GaHfN (P3m1, No. 156) was studied in r2SCAN, where its density equals 10.11 g/cm³, its energy above competing phases equals 227 meV/atom, its cohesive energy equals 5.72 eV/atom and its states at Fermi level equals 0.27 per eV per atom.